Relaxed structures from a DFT study of interstitial H near the interface of Al2O3 on 4H-SiC(0001)

They can include metastable forms and reference structures, such as a clean host or a free molecule. Learned potentials proposed many of the starting structures, and made any amorphous part.

A periodic cell (Al50C75H5O81Si75, net moment 1 μB), relaxed in HSE06:
286
Lattice="11.0974 0 0 -0.4268 11.0892 0 0.2194 0.2714 24.2736" pbc="T T T"
C 8.144 0.769 0.112
C 5.558 9.596 0.138
C 10.293 3.043 0.246
C 7.287 3.717 0.22
C 4.253 4.415 0.211
C 6.449 6.631 0.209
C 0.422 8.167 0.197
C 8.663 8.887 0.249
C 2.561 10.454 0.152
C 0.032 0.069 0.291
C 5.15 1.49 0.305
C 2.183 2.318 0.381
C 1.256 5.186 0.393
C 9.434 5.944 0.432
C 3.42 7.404 0.545
Si 6.456 0.227 0.788
Si 8.573 2.485 0.799
Si 5.584 3.234 0.849
Si 4.742 6.132 0.823
Si 6.864 8.382 0.764
Si 3.896 9.183 0.831
Si 0.86 9.872 0.839
Si 8.972 10.657 0.849
Si 3.462 1.035 0.943
Si 0.433 1.812 0.904
Si 7.702 5.423 0.9
Si 1.658 6.961 0.886
Si 2.609 4.021 1.034
Si 9.889 7.668 0.984
Si 10.669 4.701 1.07
C 6.448 0.265 2.714
C 8.577 2.491 2.731
C 6.887 8.414 2.697
C 3.865 9.181 2.742
C 0.904 9.899 2.746
C 3.451 1.024 2.8
C 0.472 1.779 2.791
C 5.585 3.237 2.755
C 7.713 5.444 2.79
C 4.737 6.181 2.75
C 1.721 6.933 2.796
C 9.864 7.679 2.84
C 9.005 10.645 2.75
C 2.599 3.998 2.87
C 10.695 4.711 2.898
Si 5.169 7.926 3.348
Si 1.74 0.529 3.408
Si 9.849 1.276 3.397
Si 6.873 1.993 3.365
Si 3.896 2.754 3.432
Si 8.974 4.205 3.437
Si 6.011 4.958 3.409
Si 3.033 5.731 3.432
Si 8.139 7.181 3.401
Si 2.17 8.667 3.398
Si 10.286 9.418 3.403
Si 7.298 10.135 3.368
Si 4.324 10.882 3.395
Si 0.89 3.484 3.474
Si 0.033 6.449 3.473
C 1.75 0.531 5.3
C 9.858 1.278 5.297
C 6.87 2.003 5.276
C 3.891 2.75 5.316
C 0.899 3.487 5.345
C 8.993 4.221 5.323
C 6.012 4.968 5.301
C 3.033 5.72 5.319
C 0.043 6.449 5.345
C 8.145 7.189 5.296
C 5.165 7.93 5.264
C 2.178 8.666 5.296
C 10.291 9.418 5.296
C 7.299 10.139 5.273
C 4.314 10.882 5.289
Si 6.449 0.279 5.911
Si 3.46 1.022 5.923
Si 0.47 1.759 5.937
Si 8.568 2.497 5.929
Si 5.603 3.242 5.923
Si 2.611 3.988 5.941
Si 7.719 5.465 5.928
Si 4.743 6.211 5.925
Si 1.754 6.945 5.946
Si 9.854 7.692 5.926
Si 6.867 8.422 5.915
Si 3.888 9.158 5.917
Si 0.901 9.896 5.927
Si 9.002 10.642 5.915
Si 10.707 4.719 5.95
C 6.442 0.278 7.801
C 3.463 1.028 7.808
C 0.479 1.76 7.821
C 8.568 2.502 7.818
C 5.61 3.252 7.81
C 2.615 3.987 7.824
C 10.714 4.721 7.83
C 7.734 5.475 7.808
C 4.747 6.213 7.816
C 1.758 6.938 7.83
C 9.861 7.696 7.805
C 6.867 8.424 7.807
C 3.886 9.162 7.816
C 0.908 9.891 7.813
C 9.003 10.645 7.803
Si 8.136 0.774 8.444
Si 5.175 1.524 8.428
Si 2.192 2.261 8.447
Si 10.281 2.987 8.438
Si 4.328 4.483 8.439
Si 9.438 5.976 8.444
Si 8.574 8.921 8.441
Si 10.721 11.117 8.433
Si 7.313 3.765 8.455
Si 1.329 5.211 8.46
Si 6.459 6.698 8.457
Si 3.464 7.44 8.457
Si 0.473 8.166 8.451
Si 5.592 9.646 8.463
Si 2.609 10.4 8.454
C 8.115 0.77 10.346
C 5.179 1.541 10.302
C 10.272 2.975 10.318
C 4.333 4.479 10.332
C 9.461 5.995 10.314
C 6.469 6.696 10.344
C 0.487 8.155 10.345
C 8.574 8.931 10.32
C 10.729 11.106 10.315
C 2.2 2.271 10.357
C 7.329 3.792 10.367
C 1.331 5.196 10.364
C 3.458 7.437 10.357
C 5.582 9.639 10.374
C 2.611 10.418 10.364
Si 0.476 1.751 10.899
Si 8.554 2.496 10.902
Si 5.632 3.259 10.913
Si 2.63 3.995 10.944
Si 10.691 4.718 10.938
Si 4.766 6.21 10.942
Si 9.002 10.65 10.912
Si 6.398 0.277 10.991
Si 3.491 1.063 10.966
Si 7.793 5.538 11.036
Si 1.756 6.911 10.967
Si 9.862 7.717 10.959
Si 6.879 8.412 11.004
Si 3.872 9.159 10.972
Si 0.908 9.874 10.953
H 0.506 1.699 12.374
H 4.735 6.183 12.433
O 10.584 4.665 12.52
O 9.105 10.741 12.547
O 6.159 0.305 12.618
O 3.635 1.168 12.645
O 8.436 2.45 12.563
O 5.637 3.199 12.585
O 2.793 4.017 12.623
O 1.852 6.87 12.632
O 9.771 7.898 12.611
O 6.931 8.282 12.602
O 3.72 9.262 12.635
O 0.892 9.68 12.601
O 8.015 5.711 12.663
Al 4.059 2.94 13.544
Al 4.228 10.856 13.503
Al 8.141 7.427 13.559
Al 9.375 4.11 13.663
Al 2.059 8.498 13.669
Al 10.198 9.446 13.68
Al 9.581 1.045 13.761
Al 6.926 2.395 13.769
Al 2.563 5.435 13.92
O 10.345 2.62 14.123
O 10.478 11.115 14.452
O 7.969 1.046 14.6
O 5.157 1.988 14.636
O 7.763 3.794 14.595
O 8.757 8.889 14.616
O 3.96 4.432 14.699
O 2.868 7.099 14.734
O 2.759 10.165 14.67
O 0.539 8.832 14.796
O 2.014 1.636 14.939
O 1.285 4.547 14.946
Al 1.089 11.009 14.934
Al 0.714 2.789 15.063
O 9.789 5.228 15.054
O 7.657 6.833 15.246
O 5.118 10.591 15.237
Al 7.975 5.156 15.741
Al 6.72 11.239 15.819
Al 0.167 5.502 15.961
Al 4.768 1.333 16.235
Al 8.194 8.404 16.224
Al 3.833 9.637 16.156
Al 4.463 4.393 16.385
Al 2.872 7.176 16.495
O 10.935 2.378 16.625
O 0.991 6.913 16.634
Al 0.418 8.653 16.615
O 0.627 10.646 16.697
O 6.236 4.384 16.759
O 4.561 8.005 16.763
O 6.412 1.422 16.905
O 7.455 10.047 16.865
O 4.023 2.77 17.049
O 2.352 8.893 16.973
O 9.756 8.483 17.186
O 3.544 11.101 17.234
O 8.908 5.119 17.333
O 3.26 5.53 17.25
Al 0.246 0.949 17.555
O 0.362 4.683 17.582
Al 6.843 2.972 17.733
Al 10.029 3.583 17.731
O 7.312 7.508 17.716
O 8.531 2.652 18.066
Al 1.915 10.437 18.067
Al 5.611 7.808 18.193
O 1.827 1.156 18.379
Al 1.887 5.108 18.365
Al 8.68 6.551 18.367
Al 3.27 2.161 18.511
O 9.724 11.202 18.58
O 0.657 9.085 18.703
Al 7.195 10.276 18.66
O 5.56 9.553 18.755
Al 9.935 9.131 19.016
O 10.612 2.631 19.216
O 2.373 3.561 19.191
O 4.677 1.428 19.393
Al 9.139 1.453 19.374
O 6.205 3.553 19.392
O 9.891 7.271 19.447
O 7.458 0.756 19.464
O 5.366 6.491 19.478
Al 4.423 10.728 19.455
O 8.23 9.279 19.641
O 1.57 6.247 19.704
O 2.69 10.444 19.7
O 8.152 5.591 19.77
Al 1.603 8.043 19.804
O 3.365 8.13 19.949
Al 6.489 5.21 19.959
Al 0.996 2.825 20.08
Al 5.783 2.251 20.546
Al 9.433 6.279 20.936
Al 4.344 7.129 20.963
O 10.25 9.715 21.008
O 1.452 1.393 21.052
O 9.562 1.181 21.208
O 0.685 4.104 21.238
O 4.656 10.506 21.218
O 1.423 8.786 21.439
Al 2.964 9.69 21.383
Al 11.088 0.315 21.522
Al 1.461 5.738 21.486
Al 8.512 9.18 21.451
O 4.321 2.698 21.605
O 3.375 5.658 21.663
O 5.854 7.887 21.66
O 7.127 2.336 21.8
O 6.466 5.144 21.788
O 11.005 6.772 21.761
O 8.341 7.385 21.779
O 9.24 4.644 22.011
O 7.244 10.322 21.991
Al 2.9 1.535 22.129
Al 8.179 0.911 22.358
O 3.773 8.485 22.431
Al 5.621 9.566 22.397
Al 7.644 3.948 22.527
Al 6.875 6.791 22.539
Al 0.008 8.484 22.51
Al 3.878 4.188 22.643
Al 10.812 4.146 22.754
O 2.74 11.02 22.903
O 9.382 9.164 23.14
O 0.397 0.398 23.157
O 2.559 2.877 23.212
O 1.2 5.215 23.26
H 3.379 8.116 23.251
H 5.349 1.765 23.485
H 9.711 6.252 23.618

A periodic cell (Al50C75H5O81Si75, net moment 1 μB), relaxed in HSE06:
286
Lattice="11.0974 0 0 -0.4268 11.0892 0 0.2194 0.2714 24.2736" pbc="T T T"
C 8.164 0.76 0.118
C 5.577 9.587 0.136
C 10.304 3.029 0.244
C 7.301 3.705 0.224
C 4.27 4.393 0.195
C 6.471 6.612 0.221
C 0.451 8.14 0.232
C 8.696 8.867 0.221
C 2.576 10.426 0.159
C 0.048 0.049 0.284
C 5.165 1.473 0.307
C 2.202 2.292 0.372
C 1.277 5.165 0.388
C 9.452 5.929 0.438
C 3.459 7.391 0.552
Si 6.475 0.221 0.792
Si 8.588 2.475 0.804
Si 5.599 3.219 0.849
Si 4.766 6.107 0.825
Si 6.889 8.361 0.758
Si 3.911 9.169 0.833
Si 8.992 10.639 0.842
Si 3.477 1.012 0.946
Si 0.449 1.794 0.894
Si 7.72 5.407 0.906
Si 1.694 6.937 0.897
Si 0.878 9.857 0.85
Si 2.628 3.998 1.022
Si 9.907 7.649 0.995
Si 10.689 4.685 1.069
C 6.463 0.251 2.715
C 8.591 2.478 2.733
C 6.904 8.4 2.692
C 3.882 9.164 2.743
C 9.018 10.625 2.745
C 3.465 1.007 2.802
C 0.486 1.762 2.785
C 5.598 3.221 2.756
C 7.728 5.428 2.795
C 4.751 6.161 2.752
C 1.738 6.913 2.801
C 9.876 7.664 2.845
C 0.916 9.884 2.753
C 2.614 3.979 2.862
C 10.71 4.696 2.898
Si 5.184 7.908 3.346
Si 1.753 0.514 3.41
Si 9.863 1.26 3.394
Si 6.886 1.98 3.367
Si 3.909 2.737 3.431
Si 8.989 4.191 3.44
Si 6.026 4.94 3.412
Si 3.047 5.711 3.434
Si 8.152 7.165 3.404
Si 2.184 8.65 3.4
Si 10.299 9.403 3.407
Si 7.312 10.12 3.368
Si 4.337 10.866 3.397
Si 0.905 3.468 3.471
Si 0.048 6.432 3.475
C 1.76 0.518 5.301
C 9.869 1.264 5.294
C 6.881 1.989 5.276
C 3.902 2.736 5.316
C 0.911 3.473 5.343
C 9.005 4.207 5.325
C 6.024 4.954 5.303
C 3.044 5.704 5.32
C 0.053 6.436 5.346
C 8.155 7.176 5.298
C 5.176 7.916 5.262
C 2.189 8.652 5.297
C 10.301 9.405 5.298
C 7.31 10.125 5.272
C 4.325 10.868 5.29
Si 6.459 0.266 5.912
Si 3.47 1.009 5.925
Si 0.48 1.746 5.938
Si 8.579 2.484 5.929
Si 5.613 3.228 5.925
Si 2.622 3.973 5.942
Si 7.73 5.452 5.929
Si 4.754 6.197 5.926
Si 1.764 6.931 5.947
Si 9.864 7.679 5.928
Si 6.877 8.409 5.916
Si 3.899 9.145 5.918
Si 0.912 9.883 5.929
Si 9.012 10.629 5.917
Si 10.718 4.705 5.951
C 6.449 0.267 7.801
C 3.471 1.017 7.81
C 0.486 1.749 7.822
C 8.577 2.49 7.818
C 5.618 3.241 7.81
C 2.623 3.976 7.825
C 10.723 4.71 7.831
C 7.743 5.464 7.807
C 4.755 6.202 7.816
C 1.766 6.927 7.83
C 9.869 7.686 7.805
C 6.875 8.412 7.807
C 3.893 9.151 7.816
C 0.915 9.88 7.815
C 9.01 10.635 7.803
Si 8.143 0.763 8.445
Si 5.183 1.513 8.43
Si 2.199 2.251 8.45
Si 10.288 2.976 8.441
Si 4.335 4.473 8.439
Si 9.446 5.966 8.444
Si 8.581 8.911 8.441
Si 10.728 11.107 8.435
Si 7.321 3.754 8.454
Si 1.338 5.201 8.46
Si 6.467 6.687 8.457
Si 3.471 7.429 8.459
Si 0.48 8.155 8.453
Si 5.598 9.635 8.463
Si 2.616 10.39 8.457
C 8.117 0.763 10.345
C 5.184 1.533 10.304
C 10.276 2.968 10.322
C 4.338 4.471 10.33
C 9.466 5.989 10.312
C 6.476 6.685 10.342
C 0.492 8.146 10.347
C 8.578 8.924 10.32
C 10.733 11.098 10.316
C 2.205 2.264 10.359
C 7.333 3.785 10.364
C 1.338 5.189 10.363
C 3.462 7.428 10.358
C 5.585 9.629 10.371
C 2.615 10.411 10.367
Si 0.48 1.743 10.902
Si 8.556 2.489 10.903
Si 5.636 3.253 10.911
Si 2.635 3.989 10.946
Si 10.698 4.713 10.937
Si 4.772 6.202 10.943
Si 9.004 10.644 10.912
Si 6.399 0.266 10.994
Si 3.496 1.057 10.972
Si 7.8 5.528 11.033
Si 1.761 6.904 10.971
Si 9.865 7.71 10.963
Si 6.882 8.403 10.999
Si 3.875 9.15 10.975
Si 0.91 9.865 10.957
H 0.51 1.69 12.376
H 4.744 6.175 12.433
O 10.597 4.677 12.518
O 9.097 10.743 12.546
O 6.148 0.279 12.616
O 8.426 2.45 12.562
O 5.64 3.207 12.583
O 2.795 4.02 12.624
O 1.854 6.865 12.636
O 9.764 7.899 12.615
O 6.927 8.27 12.597
O 3.719 9.252 12.635
O 0.885 9.67 12.603
O 3.639 1.168 12.651
O 8.03 5.695 12.662
Al 4.063 2.96 13.549
Al 4.214 10.841 13.493
Al 8.14 7.431 13.558
Al 9.372 4.145 13.658
Al 2.032 8.503 13.686
Al 10.184 9.457 13.688
Al 9.572 1.065 13.75
Al 6.927 2.427 13.783
Al 2.552 5.451 13.924
O 10.337 2.642 14.106
O 10.472 11.133 14.439
O 7.961 1.063 14.597
O 5.173 2.035 14.648
O 7.769 3.814 14.605
O 8.735 8.904 14.617
O 3.953 4.453 14.703
O 2.732 10.166 14.659
O 2.843 7.113 14.75
O 0.505 8.832 14.809
O 2.006 1.66 14.938
O 1.275 4.568 14.945
Al 1.075 11.037 14.944
O 9.786 5.259 15.048
Al 0.701 2.811 15.052
O 7.637 6.843 15.233
O 5.087 10.622 15.235
Al 7.977 5.18 15.75
Al 6.701 11.256 15.805
Al 0.16 5.522 15.967
Al 4.765 1.353 16.23
Al 8.15 8.409 16.216
Al 3.8 9.665 16.159
Al 4.458 4.413 16.389
Al 2.85 7.199 16.514
O 10.907 2.399 16.603
Al 0.382 8.668 16.634
O 0.971 6.931 16.658
O 0.592 10.676 16.695
O 6.235 4.412 16.758
O 4.537 8.035 16.777
O 6.412 1.436 16.911
O 7.409 10.058 16.858
O 2.327 8.921 16.969
O 4.034 2.788 17.064
O 9.699 8.453 17.197
O 3.492 11.145 17.205
O 8.931 5.165 17.335
O 3.255 5.546 17.261
Al 0.213 0.985 17.558
O 0.373 4.68 17.575
Al 6.832 3.001 17.727
Al 10.027 3.607 17.725
O 7.278 7.502 17.699
O 8.519 2.696 18.092
Al 1.887 10.445 18.07
Al 5.598 7.832 18.201
O 1.799 1.168 18.393
Al 1.891 5.089 18.373
Al 8.706 6.626 18.358
Al 3.28 2.134 18.509
O 9.638 11.223 18.523
Al 7.146 10.33 18.646
O 0.598 9.11 18.656
O 5.52 9.581 18.765
Al 9.874 9.231 19.016
O 10.637 2.607 19.177
O 2.388 3.545 19.193
O 4.695 1.394 19.398
Al 9.129 1.492 19.383
O 6.196 3.58 19.387
O 7.423 0.807 19.507
O 5.346 6.551 19.526
O 9.9 7.333 19.493
Al 4.381 10.699 19.518
O 8.133 9.267 19.597
O 1.51 6.207 19.713
O 2.663 10.449 19.706
O 8.146 5.64 19.752
Al 1.42 8.009 19.805
Al 6.482 5.248 19.954
O 3.216 8.104 19.954
Al 1.012 2.792 20.07
Al 5.848 2.227 20.508
Al 9.406 6.307 20.948
O 10.117 9.854 20.859
Al 4.213 7.087 20.987
O 1.472 1.373 21.056
O 9.59 1.27 21.212
O 0.665 4.058 21.238
O 4.587 10.358 21.273
O 1.208 8.934 21.355
Al 8.519 9.196 21.4
Al 2.888 9.542 21.364
Al 11.095 0.326 21.508
Al 1.484 5.665 21.483
O 4.375 2.606 21.612
O 3.374 5.483 21.576
O 8.254 7.417 21.744
O 7.155 2.361 21.804
O 6.461 5.162 21.785
O 11.012 6.749 21.782
O 5.672 7.91 21.828
O 9.231 4.674 22.015
O 7.288 10.37 21.976
Al 2.936 1.462 22.118
O 3.287 8.044 22.327
Al 8.23 0.966 22.365
Al 5.724 9.633 22.409
Al 7.64 3.975 22.529
Al 6.814 6.807 22.547
Al 3.91 4.103 22.62
Al 0.047 8.402 22.596
Al 10.8 4.133 22.747
O 2.739 10.948 22.92
O 0.374 0.364 23.149
O 9.431 9.114 23.099
O 2.595 2.815 23.201
O 1.21 5.184 23.259
H 3.502 7.909 23.277
H 5.364 1.753 23.487
H 9.718 6.235 23.623

A periodic cell (Al50C75H5O81Si75, charge -1), relaxed in HSE06:
286
Lattice="11.0974 0 0 -0.4268 11.0892 0 0.2194 0.2714 24.2736" pbc="T T T"
C 8.158 0.813 0.146
C 5.556 9.651 0.145
C 10.317 3.124 0.243
C 7.31 3.761 0.241
C 4.283 4.481 0.2
C 6.449 6.683 0.204
C 0.411 8.208 0.214
C 8.657 8.941 0.247
C 2.595 10.534 0.2
C 11.087 0.168 0.261
C 5.169 1.555 0.324
C 3.416 7.48 0.293
C 2.219 2.387 0.354
C 1.274 5.269 0.382
C 9.438 6.009 0.436
Si 6.467 0.29 0.792
Si 8.6 2.538 0.805
Si 4.728 6.214 0.803
Si 6.869 8.427 0.763
Si 3.886 9.218 0.824
Si 0.845 9.947 0.759
Si 0.453 1.886 0.879
Si 5.602 3.3 0.856
Si 7.708 5.479 0.888
Si 1.685 7.039 0.869
Si 8.975 10.71 0.885
Si 3.48 1.108 0.966
Si 2.63 4.093 0.999
Si 9.892 7.725 0.989
Si 10.687 4.774 1.063
C 6.448 0.316 2.719
C 8.588 2.544 2.736
C 4.729 6.244 2.728
C 6.883 8.465 2.698
C 3.864 9.224 2.725
C 0.891 9.972 2.704
C 3.456 1.09 2.814
C 0.481 1.841 2.778
C 5.59 3.295 2.761
C 2.604 4.058 2.85
C 7.714 5.5 2.785
C 1.731 6.997 2.776
C 9.861 7.735 2.845
C 8.996 10.689 2.774
C 10.702 4.773 2.894
Si 5.164 7.977 3.341
Si 1.739 0.586 3.393
Si 9.858 1.328 3.391
Si 6.877 2.047 3.361
Si 3.897 2.817 3.429
Si 8.979 4.262 3.428
Si 6.007 5.02 3.395
Si 3.031 5.791 3.416
Si 8.139 7.233 3.397
Si 2.16 8.73 3.371
Si 10.289 9.472 3.396
Si 7.292 10.183 3.373
Si 4.321 10.929 3.384
Si 0.897 3.543 3.459
Si 0.043 6.51 3.458
C 1.746 0.579 5.29
C 9.859 1.327 5.293
C 6.869 2.051 5.272
C 3.889 2.803 5.314
C 0.9 3.536 5.336
C 8.992 4.271 5.317
C 6.009 5.021 5.292
C 3.03 5.77 5.309
C 0.043 6.499 5.334
C 8.141 7.237 5.294
C 5.16 7.978 5.258
C 2.171 8.719 5.279
C 10.291 9.466 5.292
C 7.295 10.185 5.276
C 4.311 10.928 5.28
Si 6.444 0.326 5.902
Si 3.456 1.07 5.91
Si 0.47 1.807 5.928
Si 8.567 2.545 5.92
Si 5.601 3.293 5.914
Si 2.609 4.038 5.933
Si 10.707 4.768 5.939
Si 7.716 5.512 5.92
Si 4.738 6.258 5.915
Si 1.75 6.996 5.933
Si 9.853 7.738 5.917
Si 6.862 8.467 5.909
Si 3.882 9.206 5.905
Si 0.898 9.945 5.918
Si 9.001 10.688 5.907
C 6.436 0.322 7.792
C 3.458 1.069 7.798
C 0.475 1.801 7.813
C 8.564 2.543 7.811
C 5.605 3.295 7.803
C 2.61 4.03 7.819
C 10.709 4.763 7.821
C 7.728 5.515 7.802
C 4.74 6.254 7.806
C 1.751 6.98 7.821
C 9.855 7.736 7.797
C 6.861 8.464 7.799
C 3.879 9.203 7.805
C 0.902 9.933 7.805
C 8.999 10.685 7.797
Si 8.132 0.813 8.433
Si 5.169 1.565 8.417
Si 2.187 2.301 8.438
Si 10.277 3.027 8.428
Si 4.322 4.524 8.432
Si 9.432 6.015 8.439
Si 6.451 6.739 8.447
Si 3.457 7.48 8.446
Si 0.465 8.208 8.443
Si 8.568 8.958 8.431
Si 2.603 10.44 8.444
Si 10.717 11.157 8.428
Si 7.308 3.804 8.45
Si 1.321 5.252 8.454
Si 5.586 9.688 8.45
C 8.11 0.802 10.332
C 5.171 1.574 10.29
C 2.194 2.303 10.348
C 10.265 3.008 10.306
C 4.326 4.513 10.326
C 9.45 6.026 10.31
C 6.456 6.732 10.328
C 3.447 7.471 10.343
C 0.473 8.191 10.335
C 8.564 8.961 10.309
C 10.723 11.138 10.313
C 7.32 3.823 10.364
C 1.319 5.228 10.361
C 5.577 9.678 10.357
C 2.603 10.449 10.352
Si 0.469 1.785 10.891
Si 8.551 2.525 10.895
Si 5.622 3.289 10.91
Si 2.623 4.027 10.937
Si 10.675 4.746 10.938
Si 4.756 6.247 10.933
Si 8.993 10.676 10.903
Si 6.394 0.314 10.976
Si 3.484 1.089 10.953
Si 7.775 5.573 11.026
Si 1.742 6.948 10.954
Si 9.849 7.747 10.955
Si 6.867 8.445 10.993
Si 3.87 9.192 10.954
Si 0.902 9.903 10.957
H 0.498 1.738 12.366
H 4.728 6.221 12.423
O 10.546 4.662 12.519
O 9.078 10.742 12.537
O 6.162 0.358 12.608
O 3.63 1.18 12.634
O 8.443 2.452 12.554
O 5.623 3.202 12.581
O 2.788 4.026 12.614
O 7.962 5.754 12.645
O 1.815 6.902 12.607
O 9.742 7.914 12.607
O 6.906 8.317 12.591
O 3.751 9.287 12.607
O 0.898 9.7 12.601
Al 4.053 2.915 13.541
Al 4.226 10.857 13.486
Al 8.086 7.424 13.561
Al 6.907 2.362 13.748
Al 9.381 4.06 13.684
Al 2.017 8.469 13.672
Al 10.138 9.417 13.705
Al 9.568 1.023 13.761
Al 2.552 5.382 13.944
O 10.345 2.583 14.14
O 10.443 11.08 14.452
O 7.957 1.027 14.586
O 5.146 1.969 14.643
O 7.752 3.765 14.567
O 8.691 8.865 14.63
O 2.737 10.107 14.642
O 3.937 4.366 14.711
O 2.843 7.04 14.706
O 0.497 8.799 14.783
O 2.001 1.572 14.92
O 1.269 4.492 14.941
Al 1.062 10.947 14.909
Al 0.717 2.735 15.084
O 9.774 5.183 15.069
O 7.631 6.787 15.235
O 5.097 10.591 15.199
Al 7.947 5.113 15.732
Al 6.712 11.198 15.79
Al 0.158 5.458 15.962
Al 3.836 9.581 16.105
Al 4.763 1.271 16.242
Al 8.131 8.344 16.259
Al 4.45 4.3 16.397
Al 2.904 7.126 16.475
O 0.995 6.865 16.59
O 4.592 7.987 16.609
Al 0.373 8.579 16.616
O 10.978 2.338 16.654
O 6.225 4.302 16.727
O 0.603 10.593 16.669
O 6.415 1.362 16.907
O 2.343 8.837 16.93
O 7.41 10.017 16.854
O 4.02 2.68 17.103
O 3.259 5.452 17.212
O 9.719 8.449 17.164
O 3.523 11.026 17.208
O 8.831 5.026 17.338
Al 0.248 0.888 17.568
O 0.34 4.658 17.58
Al 6.886 2.922 17.7
O 7.203 7.431 17.718
Al 10.04 3.536 17.766
Al 1.889 10.352 17.982
O 8.563 2.559 18.066
Al 5.416 7.742 18.235
O 1.847 1.001 18.422
Al 1.887 5.049 18.354
Al 8.514 6.42 18.403
O 9.664 11.189 18.512
Al 3.258 2.062 18.574
Al 7.141 10.302 18.632
O 0.651 8.949 18.66
O 5.544 9.548 18.759
Al 9.907 8.984 19.029
O 3.729 7.711 19.095
O 2.353 3.487 19.18
O 10.642 2.627 19.265
Al 9.196 1.406 19.408
O 6.219 3.414 19.353
O 9.743 7.184 19.41
O 7.366 0.8 19.541
O 4.594 1.222 19.52
Al 2.031 8.052 19.486
Al 4.328 10.525 19.522
O 1.624 6.268 19.608
O 5.549 6.372 19.598
O 8.152 9.278 19.576
O 2.636 9.998 19.648
O 8.178 5.398 19.826
Al 6.519 5.026 20.039
Al 0.995 2.864 20.193
Al 6.02 2.022 20.454
Al 4.205 7.007 20.721
O 10.149 9.541 20.891
Al 9.385 6.304 20.956
O 9.686 1.003 21.125
O 1.596 1.435 21.11
O 0.704 4.239 21.227
O 2.593 7.953 21.305
O 4.458 10.23 21.3
Al 1.532 5.953 21.447
Al 8.456 9.168 21.37
O 3.436 5.524 21.54
O 4.522 2.655 21.622
Al 2.695 9.76 21.583
Al -0.22 11.188 21.568
O 11.005 6.941 21.709
O 8.118 7.396 21.685
O 7.321 2.322 21.79
O 6.435 5.064 21.86
O 5.4 7.86 21.898
O 1.034 9.924 22.024
O 7.227 10.349 21.959
Al 3.08 1.625 22.126
O 9.274 4.738 22.076
Al 8.402 0.903 22.39
Al 5.675 9.619 22.437
Al 6.682 6.787 22.518
Al -0.059 8.576 22.534
Al 7.706 3.946 22.56
Al 4.038 4.198 22.588
Al 10.878 4.258 22.755
O 2.949 11.16 23.002
O 9.327 9.156 23.118
O 10.995 0.679 23.174
O 2.648 2.953 23.188
O 1.212 5.362 23.241
H 5.374 1.836 23.505
H 3.591 7.711 23.475
H 9.714 6.322 23.623
